Simulation summary

orthorhombic Na$_{5}$NiO$_{3}$Se (No. 26)
functional: r²SCAN
theoretical density: 3.00 g/cm^3
decomposition energy (negative if stable): 72 meV atom⁻¹
cohesive energy: 3.41 eV per atom

tetragonal VW$_{2}$Os (No. 131)
functional: r²SCAN
theoretical density: 16.89 g/cm^3
decomposition energy (negative if stable): 54 meV atom⁻¹
cohesive energy: 7.29 eV per atom
density of states at the Fermi energy: 0.87 per eV per atom

orthorhombic LiFeScS$_{3}$ (No. 36)
functional: r2SCAN+rVV10
theoretical density: 2.95 g/cm^3
decomposition energy (negative if stable): 103 meV atom⁻¹
cohesive energy: 4.77 eV per atom

monoclinic K$_{2}$HgIBr$_{3}$ (No. 4)
functional: r2SCAN+rVV10
theoretical density: 4.32 g/cm^3
decomposition energy (negative if stable): 17 meV atom⁻¹
cohesive energy: 2.52 eV per atom

Sr4Fe4O11 (P4/mmm)
functional: r²SCAN
theoretical density: 5.50 g/cm^3
decomposition energy (negative if stable): 25 meV atom⁻¹
cohesive energy: 5.33 eV per atom
density of states at the Fermi energy: 0.11 per eV per atom

Mn6PtGe (I422)
functional: r²SCAN
theoretical density: 8.59 g/cm^3
decomposition energy (negative if stable): 39 meV atom⁻¹
cohesive energy: 3.89 eV per atom
density of states at the Fermi energy: 0.65 per eV per atom

Hf2Ti2SbAs (I4mm)
functional: r²SCAN
theoretical density: 9.62 g/cm^3
decomposition energy (negative if stable): 26 meV atom⁻¹
cohesive energy: 5.35 eV per atom
density of states at the Fermi energy: 0.51 per eV per atom

LiF·2H2O (P42/m)
functional: r2SCAN+rVV10
theoretical density: 1.45 g/cm^3
decomposition energy (negative if stable): 35 meV atom⁻¹
cohesive energy: 3.76 eV per atom

UNTe (P4/nmm)
functional: PBE
theoretical density: 9.93 g/cm^3
decomposition energy (negative if stable): -102 meV atom⁻¹
cohesive energy: 5.86 eV per atom
density of states at the Fermi energy: 1.53 per eV per atom
lab value: density 10.24 g/cm³ (PbFCl type, measured directly, not X-ray density, direct density measurement)

tetragonal FeCo$_{2}$P (No. 82)
functional: r²SCAN
theoretical density: 7.75 g/cm^3
decomposition energy (negative if stable): 89 meV atom⁻¹
cohesive energy: 4.67 eV per atom
density of states at the Fermi energy: 0.45 per eV per atom

KPN2 (I-42d)
functional: r²SCAN
theoretical density: 3.29 g/cm^3

tetragonal NaPdAs (No. 139)
functional: r²SCAN
theoretical density: 5.56 g/cm^3
cohesive energy: 3.21 eV per atom
density of states at the Fermi energy: 0.304 per eV per atom

orthorhombic CaCo$_{4}$O$_{5}$ (No. 36)
functional: r2SCAN+U
theoretical density: 4.60 g/cm^3

rhombohedral Ca$_{2}$MgWO$_{6}$ (No. 146)
functional: r²SCAN
theoretical density: 5.47 g/cm^3
decomposition energy (negative if stable): 23 meV atom⁻¹
cohesive energy: 6.08 eV per atom

hexagonal YCuSi (No. 194)
functional: PBE
theoretical density: 5.34 g/cm^3
decomposition energy (negative if stable): -58 meV atom⁻¹
cohesive energy: 4.78 eV per atom
density of states at the Fermi energy: 0.42 per eV per atom

Pt3Si (C2/m)
functional: r²SCAN
theoretical density: 17.10 g/cm^3
decomposition energy (negative if stable): 46 meV atom⁻¹
cohesive energy: 5.96 eV per atom
density of states at the Fermi energy: 0.16 per eV per atom
lab value: density 17.56 g/cm³ (α, low-temperature, GePt3 type)

barium platinate (P6$_{3}$/mmc)
functional: PBE
theoretical density: 8.01 g/cm^3
decomposition energy (negative if stable): -33 meV atom⁻¹
cohesive energy: 4.86 eV per atom

tetragonal Bi$_{2}$ThO$_{4}$F$_{2}$ (No. 139)
functional: r2SCAN+rVV10
theoretical density: 9.49 g/cm^3
cohesive energy: 5.44 eV per atom

hexagonal BaCuAs (No. 187)
functional: r²SCAN
theoretical density: 6.10 g/cm^3
decomposition energy (negative if stable): -34 meV atom⁻¹
cohesive energy: 3.83 eV per atom

hexagonal EuNb$_{4}$S$_{5}$ (No. 187)
functional: r²SCAN
theoretical density: 6.64 g/cm^3
decomposition energy (negative if stable): 215 meV atom⁻¹
cohesive energy: 5.46 eV per atom
density of states at the Fermi energy: 0.48 per eV per atom

Li4BiSe2I3 (R-3m)
functional: r2SCAN+D4
theoretical density: 5.06 g/cm^3
decomposition energy (negative if stable): 11 meV atom⁻¹

NaCo3CrS5 (No. 160)
functional: r²SCAN
theoretical density: 3.81 g/cm^3
decomposition energy (negative if stable): 30 meV atom⁻¹
cohesive energy: 4.13 eV per atom

tetragonal Cs$_{9}$Cr$_{5}$O$_{12}$Cl$_{12}$ (No. 87)
functional: r2SCAN+U
theoretical density: 3.11 g/cm^3
decomposition energy (negative if stable): 73 meV atom⁻¹

orthorhombic CuAlSeS (No. 62)
functional: PBE
theoretical density: 3.57 g/cm^3
decomposition energy (negative if stable): 40 meV atom⁻¹
cohesive energy: 3.84 eV per atom

tetragonal La$_{4}$Mg$_{2}$CuCd (No. 123)
functional: r²SCAN
theoretical density: 5.53 g/cm^3
decomposition energy (negative if stable): 24 meV atom⁻¹
cohesive energy: 3.19 eV per atom
density of states at the Fermi energy: 0.92 per eV per atom

tetragonal Nb$_{2}$RuPdSn$_{2}$ (No. 122)
functional: PBE
theoretical density: 8.66 g/cm^3
cohesive energy: 5.43 eV per atom

tetragonal La$_{3}$Nb$_{2}$N$_{6}$ (No. 139)
functional: r²SCAN
theoretical density: 6.81 g/cm^3
decomposition energy (negative if stable): -213 meV atom⁻¹
cohesive energy: 6.41 eV per atom
density of states at the Fermi energy: 0.17 per eV per atom

Sc2RuAl (Fm-3m)
functional: PBE
theoretical density: 5.06 g/cm^3
decomposition energy (negative if stable): 61 meV atom⁻¹
cohesive energy: 5.12 eV per atom
density of states at the Fermi energy: 0.57 per eV per atom

orthorhombic LuAcS$_{3}$ (No. 62)
functional: r2SCAN+rVV10
theoretical density: 6.99 g/cm^3
cohesive energy: 6.01 eV per atom

monoclinic KLiSi$_{2}$O$_{5}$ (No. 4)
functional: PBEsol
theoretical density: 2.51 g/cm^3

PbLuAuSe3 (P-1)
functional: rev-vdW-DF2
theoretical density: 8.76 g/cm^3

rhombohedral LaOsN$_{3}$ (No. 167)
functional: r²SCAN
theoretical density: 10.20 g/cm^3
cohesive energy: 5.81 eV per atom
density of states at the Fermi energy: 0.36 per eV per atom